Simulation summary

| Formula | Symmetry | Case | Theory | Remark | Result |
|---|---|---|---|---|---|
| wurtzite beryllium oxide | - | vacancy–F defect pair (V_Be–F_O), charge -1, atom: Be with 3 O at 1.60 to 1.63 Å and 1 F at 1.68 Å, 1.7 Å from the defect | PBEsol ΔSCF on r2SCAN geometries | such values missed their lab check, which had only other elements | binding-energy shift of the Be 1s photoemission peak from its position in the defect-free material 0.25 eV |
| cubic BAs | F-43m | As on B's site next to Be on B's site, charge +1, atom: Be with 4 As at 2.12 to 2.13 Å, part of the defect | r2SCAN ΔSCF | such values missed their lab check, which had only other elements; one k-point can split like atoms by about 0.3 eV | Be 1s XPS chemical shift vs. Be on the B site (q = -1) 0.91 eV |
| aluminum arsenide | - | H–Be defect pair (Hᵢ–Be_Al), charge 0, atom: Be with 3 As at 2.23 Å, part of the defect | PBEsol ΔSCF on r2SCAN geometries | such values missed their lab check, which had only other elements; one k-point can split like atoms by about 0.3 eV | Be 1s XPS chemical shift vs. Be on the Al site (q = -1) 0.72 eV |